The (N(O) + V(O)) complex in anatase titanium dioxide (I41/amd) was studied in hybrid DFT (HSE06) (remark: N_O–v_O(+1) is lower with its parts further apart; a level of N_O–v_O may be missing), where its M_tot (q = +1) equals 0 μ_B.